Calculated properties

MgHgSeTe (P3m1), on the lattice of CdHgSeTe | PBEsol | mean distance to the closest neighbouring atom: 2.671 Å | Mg-site bond length averaged over the 4 nearest neighbours: 2.729 Å
PdAu (#166), +3.6% biaxial strain in the (10-10) plane, other dimensions held | PBEsol | ⟨v$_{F}$⟩: 4.942 10⁵ m/s | E$_{strain}$: 45.83 meV/atom | average in-plane stress (σ$_{xx}$ + σ$_{yy}$)/2 (tensile > 0): 11.80 GPa
FeNi$_{3}$B$_{4}$ (#6) | PBE | magnetization M: 0.12 μB per atom
GeSiCSn (#25), at 5 GPa | PET-OMat-S (machine-learned potential) | cell volume per atom: 17.7 Å³ per atom
Mg$_{2}$ZrGeO$_{6}$ (#146) | PBE | CBM effective mass: 0.69 m_e
Ti2VSnSe8 (P-3m1), -3.6% biaxial strain in the (0001) plane | PBE | D(E) averaged from about 0.4 eV below to about 0.4 eV above E$_{F}$: 0.403 states/eV per atom | DOS spin polarization near E$_{F}$: 23.49 % | largest atomic spin magnetic moment: 1.395 μ_B
TiPt$_{3}$Si$_{4}$ (#6), -2.25% biaxial strain in the (001) plane | PBEsol | cell volume per atom: 14.7 Å³ per atom
Rb$_{2}$O$_{6}$BrCl (#8) | PBEsol | mass per unit volume: 3.630 g cm⁻³ | mean distance to the closest neighbouring atom: 1.873 Å | a: 6.477 Å | b-axis lattice constant: 6.081 Å | c-axis length: 8.914 Å | lattice angle β of the conventional cell: 95.11 degrees